Computed values

the transition state for diffusion of S into the Al/Ru-terminated RuAl(110) surface (1.3 S atoms/nm², between its most stable site up to 2.15 Å deep and that 2.15 to 4.3 Å deep) was studied in rev-vdW-DF2 (remark: the saddle leads to a state with a displaced host atom), where its wavenumber ν̃ of the lower of two localised S modes across the path in a static lattice equals 397 1/cm and its ν_⊥(S) (higher of two modes perpendicular to the path, fixed host) equals 451 1/cm.